compound; symmetry; case; functional; remark; result
MoS2Se4Te2W3; P3m1, No. 156; bromine atom occupying a selenium lattice site (Br_Se) (site 3 of 4), 1 in 12; r2SCAN+D3(BJ); -; computed gap between filled and empty levels 0.000 eV
CaF2-type nickel disilicide(311) surface; -; 4.9 Å film; r2SCAN+rVV10; -; surface energy 1.88 J/m2
SrCaSi; P31m; neutral N interstitial, 27-atom cell; GAM; doubtful; "net spin moment of the cell 0.064 μB; largest spin moment on one atom 0.005 μB"
InAl2NAs2; Cm; -; PBEsol; -; density of states within about 0.4 eV of the Fermi level 0.095 states/eV per atom
ordered PtSe0.5S0.5; P4/mmm, No. 123; -; PBEsol; -; "density of states within about 0.4 eV of the Fermi level 0.493 states/eV per atom; shear modulus (Hill average) 34.21 GPa; Young's modulus (Hill average) 95.93 GPa; energy of mixing from PtS and PtSe in the Fm-3m structure 36.14 meV/atom; Poisson's ratio (Hill average) 0.402; longitudinal speed of sound in a polycrystal 4.084 km/s"
O4TiV(100) surface; Pmma, No. 51; 3.8 Å film; PBEsol; -; "density of states within about 0.2 eV of the Fermi level 0.252 states/eV per atom; spin polarisation near the Fermi level 58.25 %"
Cl6Li2RbY(11-20) surface; R-3, No. 148; 9.7 Å film; HSE06; -; computed smallest direct gap 5.954 eV
ordered Sn0.0625Si0.4375Ge0.5; P3m1, No. 156; neutral germanium-site vacancy (V_Ge) (site 2 of 4), 32-atom cell, from the pure elements; rev-vdW-DF2; doubtful: it includes the strain energy of another functional's geometry; defect formation energy 3.03 eV
diarsenic triselenide (As2Se3); C2/m, No. 12; gallium atom occupying an arsenic lattice site (Ga_As) (3-fold site), 1 in 12; MACE-MPA-0 (machine-learned potential); doubtful: it includes the strain energy of another functional's geometry; substitution energy -0.81 eV
CuHfMoTi(110) surface; P4mm, No. 99; 6.9 Å film; HSE06; -; computed band gap 0.00 eV
AuIn2Ni2; P4/mbm, No. 127; -; TM; -; density of states within about 0.4 eV of the Fermi level 0.516 states/eV per atom
Ni6Se2Sn; Cm, No. 8; bismuth atom occupying a tin lattice site (Bi_Sn), 1 in 4; r²SCAN; -; "lattice constant a 5.213 Å; lattice constant b 5.212 Å; lattice constant c 9.630 Å; mean distance from the doped site to its 12 nearest neighbours 2.659 Å; change in volume per atom 1.003 %"
STa2; -; vanadium atom occupying a tantalum lattice site (13-fold site) in a sheet, 6.25% V; r2SCAN+D3(BJ)-ATM; doubtful; work function 3.98 eV
Ga4Ir2Sr3; C2/m, No. 12; lanthanum atom occupying a strontium lattice site (La_Sr) (15-fold site), 1 in 12; HSE06; -; density of states within about 0.4 eV of the Fermi level 0.482 states/eV per atom
Cu2In2SSe4Zn; Cm, No. 8; -; HSE06; doubtful: it includes the strain energy of another functional's geometry; energy of mixing from Cu2ZnIn2Se5 and Cu2ZnIn2S5 in the Cm structure 3.950 meV/atom
BPd6Y2; R-3m, No. 166; -; HSE12s; -; computed band gap 0.00 eV